At the r2SCAN+rVV10 level, amorphous Hf74Si26 oxide (remark: a learned potential made the glass) shows a material density of 7.425 g cm⁻³, a Young modulus of 124.220 GPa, a mean cationic coordination number ⟨CN⟩ of 5.719, a mean bond length of 2.012 Å and a ΔE_form of -3.501 eV atom⁻¹.

At the r2SCAN+rVV10 level, amorphous As–S (30 at.% As and 70 at.% S) (remark: a learned potential made the glass) shows a material density of 2.779 g cm⁻³, a Young modulus of 12.072 GPa, a mean coordination number (MCN) of 2.290, a mean bond length of 2.232 Å and a ΔE_form of -0.024 eV atom⁻¹.

According to r2SCAN+rVV10, amorphous As20Ge10Te48S22 (remark: a learned potential made the glass) has a material density of 4.720 g cm⁻³, a Young modulus of 17.622 GPa, a mean coordination number (MCN) of 2.437, a mean bond length of 2.531 Å and a ΔE_form of 0.007 eV atom⁻¹.

At the r2SCAN meta-GGA level, amorphous Fe0.73Co0.15Ta0.12 (remark: a learned potential made the glass; some cells are partly ordered) shows a material density of 9.44 g cm⁻³.